DFT results

PBEsol on HSE06 geometries run on HZO (HfZrO₄) (Pc), Y-Sc pair (Y(Zr)–Sc(Hf)), polar orthorhombic phase, Hf and Zr in alternate (001) planes, charge -1, spin 1/2, about C1 symmetry, nucleus: O with 1 Hf at 2.04 Å, 1 Sc at 2.16 Å and 1 Zr at 2.16 Å, 2.73 Å from the atom with the most spin (remark: this charge is never the stable one; the sign means little, as η is near 1) finished: quadrupole coupling eQVzz/h of ¹⁷O = 0.92 MHz
r²SCAN on HSE06 geometries run on MgO (Fm-3m), Nb on Mg's site, charge +1, spin 1, about D4h symmetry, nucleus: O with 6 Mg at 2.07 to 2.11 Å, 4.71 Å from the atom with the most spin, mean of 8 alike finished: quadrupole coupling eQVzz/h of ¹⁷O = 0.13 MHz, net spin on the atom (in its Voronoi cell) = 0.001 electrons
r²SCAN on HSE06 geometries run on monoclinic hafnium dioxide, Nb-In pair (Nb(Hf)–In(Hf)), charge +1, spin 1/2, about C1 symmetry, nucleus: O with 3 Hf at 2.04 to 2.19 Å, 2.71 Å from the atom with the most spin (remark: the sign means little, as η is near 1) finished: quadrupole coupling eQVzz/h of ¹⁷O = -1.68 MHz
r²SCAN on HSE06 geometries run on beta-Ga2O3 (C2/m), Au on Ga's site, charge -1, spin 1/2, on the Ga site with 6 O at a mean 2.00 Å, about C1 symmetry, nucleus: O with 3 Ga at 1.85 to 2.08 Å and 1 Au at 2.17 Å, 2.17 Å from the atom with the most spin finished: quadrupole coupling eQVzz/h of ¹⁷O = -1.80 MHz, net spin on the atom (in its Voronoi cell) = 0.109 electrons